Simulation summary

Formula & Symmetry & System & Method & Remark & Result \\
\hline
FeMnPdNi & Pmmm & - & DFT (PBEsol) & - & density 9.221 g/cm^3; mean nearest-neighbour (NN) spacing 2.582 Å; lattice constant a 3.610 Å; b-axis lattice constant 3.693 Å; unit cell dimension c 3.727 Å; mean bond length between the Mn site and its 12 nearest neighbours 2.600 Å \\
ZrPtS2Se2 & - & isolated sheet, +3% uniaxial strain along the shortest lattice vector & GFN1-xTB (tight binding) & - & computed minimum direct band gap 0.656 eV \\
HfTaC2 & P-4m2 & (100) plane strained biaxially by -2% & PET-OMat-S (machine-learned potential) & - & V/N 14.7 A^3/atom \\
GaAlPAs & P3m1 & -0.5% biaxial strain in the (0001) plane & DFT (PBEsol) & - & relative change in the (0001) interplanar spacing 0.229 % \\
MgZn6O7 & Imm2 & - & mBJ & - & hole eff. mass (directional harmonic avg.) 1.112 m_0 \\
TiVO4 & Cmmm & under uniaxial strain of -3% in the [001] direction & DFT (PBE) & - & lattice constant a 6.579 Å; b-axis lattice constant 6.639 Å; unit cell dimension c 2.816 Å; density 4.396 g/cm^3; mean nearest-neighbour (NN) spacing 1.915 Å; min. O–1NN distance 1.905 Å \\
Ge5Si7 & P3m1 & - & MACE-MPA-0 (machine-learned potential) & - & formation energy 0.02 eV atom⁻¹ \\
Cs2RbI3 & I4/mmm & under uniaxial strain of +3% in the [001] direction & r2SCAN+D3(BJ) & - & computed minimum direct band gap 4.476 eV \\
AlCu & P-6m2 & under uniaxial strain of +1% in the [1-100] direction & DFT (PBEsol) & without LO-TO splitting & ω_max(Γ) 335 cm-1 \\
WTaFe2 & Fm-3m & - & PW91 & - & magnetic moment 0.66 μ_B/atom \\
HfCo2PtSi4 & Pm & - & SevenNet-0 (machine-learned potential) & - & lowest optical phonon frequency at Γ (imaginary shown as negative) 64.04 cm-1 \\
pyrochroite MnH2O2 & - & - & DFT-LDA & not the ground state & electron band mass 0.38 m_0 \\
CdCr4O7 & C2/c & - & PBE+U & - & largest single-site spin moment (m_max) 2.970 μB \\
MnFe2NiB2 & Fmm2 & - & DFT-LDA & - & magnetic moment 0.98 μ_B/atom \\
GeSiN2O & P21 & +2% biaxial strain in the (100) plane, other dimensions held & DFT (PBE) & - & elastic strain energy 8.304 meV/atom; mean biaxial stress (tension positive) 5.243 GPa \\
VHfS2Se2 & P-3m1 & - & revTPSS & - & average DOS within approximately ±0.2 eV of the Fermi level 0.386 states/eV per atom; electron spin polarization in an energy window around EF 69.97 %; largest single-site spin moment (m_max) 1.224 μB \\